At the DFT-r2SCAN level, tetragonal Ni2Pd4Pt3 in I4mm, no. 107 shows a magnetic moment per atom of 0.50 μ_B/atom.
According to r2SCAN+rVV10, BaAc7Sb5Te2Se in Pmmm has a magnetic moment per atom of 0.00 μ_B/atom.
At the DFT-r2SCAN level, orthorhombic ZrAl2Si in Pmma, no. 51 shows a magnetic moment per atom of 0.00 μ_B/atom.
At the DFT-HSE06 level, monoclinic Y7Cu16GaO32 in P2, no. 3 shows a magnetic moment per atom of 0.00 μ_B/atom.
At the DFT-r2SCAN level, hexagonal Ta7Nb12N20 in P-6m2, no. 187 shows a magnetic moment per atom of 0.00 μ_B/atom.
According to DFT-r2SCAN, tetragonal Co5Pt6Si in P4/mmm, no. 123 (remark: the magnetic order is undecided) has a magnetic moment per atom of 0.99 μ_B/atom.
At the r2SCAN+rVV10 level, rhombohedral Ge7SbTe6 in R-3, no. 148 shows a magnetic moment per atom of 0.00 μ_B/atom.
According to DFT-r2SCAN, monoclinic LiAlSi2As4 in Pc, no. 7 has a magnetic moment per atom of 0.00 μ_B/atom.